We ran r2SCAN on a neutral magnesium monovacancy (site 1 of 3) in CaMg6VO8 in P4/mmm, no. 123 (32-atom host supercell) and found that its net μ_spin per cell is 4 μB and its highest spin magnetic moment among all atomic sites is 1.674 μB. We ran HSE06 on a neutral lead monovacancy (site 1 of 3) in Pb4SSe3 in Pmm2, no. 25 (32-atom host supercell) (remark: doubtful) and found that its net μ_spin per cell is 0.000 μB. When a gold dopant on a vanadium site in VSe in Cmcm, no. 63 (site fraction 1/16) is calculated with r2SCAN (remark: doubtful: the moment doesn't fit the electron count, so bands are partly filled on this k-mesh), the net μ_spin per cell is 3.293 μB and the highest spin magnetic moment among all atomic sites is 2.539 μB. When a zirconium dopant on a vanadium site in zircon-type GdVO4 (x_Zr = 16.7%) is calculated with r2SCAN, the net μ_spin per cell is 41 μB and the highest spin magnetic moment among all atomic sites is 6.938 μB. We ran LDA on a carbon dopant on a nitrogen site in SrTaNO2 in I4cm, no. 108 (site fraction 1/8) and found that its net μ_spin per cell is 1 μB and its highest spin magnetic moment among all atomic sites is 0.495 μB. We ran r2SCAN on a neutral cadmium monovacancy (site 3 of 5) in MgCd5SeTe5 in Pm, no. 6 (24-atom host supercell) (remark: doubtful: the moment doesn't fit the electron count, so bands are partly filled on this k-mesh) and found that its net μ_spin per cell is 1.538 μB and its highest spin magnetic moment among all atomic sites is 0.261 μB. We ran r²SCAN+D3(BJ)-ATM on a neutral aluminum monovacancy in NaTl2AlF6 in Fm-3m, no. 225 (40-atom host supercell) and found that its net μ_spin per cell is 1 μB. We ran HSE06 on a platinum dopant on a tin site in D019 Fe3Sn in P6_3/mmc, no. 194 (site fraction 1/6) (remark: doubtful) and found that its net μ_spin per cell is 54.45 μB.